Computed values

Calculations on Ca₃Ni₄Ga₂ (space group C2/m, #12) with r²SCAN yield a formation energy of -0.36 eV per atom.
With r²SCAN, we obtain for Cr3PtB3 (space group Cmcm) a formation energy of -0.29 eV per atom.
With r²SCAN, we obtain for Mg5Pd3Ag (space group P63/mcm) a formation energy of -0.48 eV per atom.
Calculations on Hf₆Fe₁₆Si₇ (space group Fm3̄m, #225) with r²SCAN yield a formation energy of -0.40 eV per atom.
With r²SCAN, we obtain for Pu₂PON (space group P3m1, #156) a formation energy of -2.06 eV per atom.
With r²SCAN, we obtain for La₂PtIn (space group Cmcm, #63) a formation energy of -0.93 eV per atom.
With r²SCAN+rVV10, we obtain for C₁₁H₁₀N₄O (space group Aea2, #41) a formation energy of -0.10 eV per atom.
With r²SCAN, we obtain for Co₃Te₄ (space group Fd3̄m, #227) a formation energy of -0.09 eV per atom.